r²SCAN on r²SCAN+rVV10 geometries gives a surface Hf atom (bonded to 6 O, and to O of the adsorbate; 1.6 Å below the adsorbate-free surface's top heavy atom; one of 2 alike) beside the adsorbed product of the step O-H* + MoO2Cl2 → O-MoO2Cl* + HCl on hydroxylated m-HfO<sub>2</sub>(-111) slab with 2.3 singly coordinated and 2.3 bridge-bonded OH groups per nm² of surface (θ = 0.76 nm⁻²) (remark: the product may have lower forms) a ground-state Bader charge of Hf of 2.68 e and a q<sub>Bader</sub>(Hf) with the core hole (hole charge included) of 2.83 e.